* kyawthuite (BiSbO4) in #15: DFT-r2SCAN E_f -1.52 eV per atom